Crystal & Symmetry & Theory & Average volume per atom [Å^3/atom] \\
\hline
spinel cadmium gallium oxide & Fd$\bar{3}$m & GFN1-xTB (tight binding) & 12 \\
tetragonal ScCaAs & P4/nmm & WC & 23 \\
InGa2AlSb3As & P1 & HSE06 hybrid DFT & 29 \\
D022 titanium trialuminide & - & BEEF-vdW & 16 \\